Calculated properties

- thermal ALD of RhSi on Si-terminated MnP-type RhSi(011) (axes b < a < c) from [RhCl(CO)2]2, then SiH3Cl, doses: 10 Pa for 2 s then 100 Pa for 10 s, with 5 s purges: a mean-field microkinetic model on optB88-vdW//rev-vdW-DF2 (worse than guessing on published processes) (remark: this model missed its lab check; growth from the precursor alone may be false; the model has no sink for the precursor's carbon, so any that stays limits growth; some by-products' volatility is assumed; saturation is unsure, as dense layers rebuild the surface; self-limited growth, with solid SiO2 favoured) net Rh growth per cycle at 100 °C 1.9 atoms/nm², net Si growth per cycle at 100 °C 1.9 atoms/nm²
- thermal ALD of Rh on Rh(111) from Rh(hfac)(CO)2, then H2O, doses: 10 Pa for 2 s then 100 Pa for 10 s, with 5 s purges, hfac: hexafluoroacetylacetonate: a mean-field microkinetic model on optB88-vdW//rev-vdW-DF2 (worse than guessing on published processes) (remark: this model missed its lab check; the model has no sink for the precursor's carbon, so any that stays limits growth; no growth of Rh, with solid C favoured; that may be false, as this functional puts deposition too far uphill; not yet steady) net Rh growth per cycle at 100 °C 0.015 atoms/nm²